Computed values

With hybrid DFT (HSE06), we obtain for the point defect Fe$_{\mathrm{Al}}$ in alpha-alumina (charge -1, spin 2, about C1 symmetry, nucleus: Al with 6 O at 1.86 to 1.99 Å, 3.44 Å from the atom with the most spin) an aluminum-27 nuclear quadrupole coupling eQV_zz/h of -5.04 MHz, an EFG asymmetry (V$_{xx}$ − V$_{yy}$)/V$_{zz}$ of 0.32, a net unpaired spin inside the atomic Voronoi polyhedron of 0.002 electrons, a site-projected net spin of s character (PAW sphere) of 0.001 electrons, a site-projected net spin of p character (PAW sphere) of 0.001 electrons and a d-orbital spin population in the atom's PAW sphere of 0.001 electrons.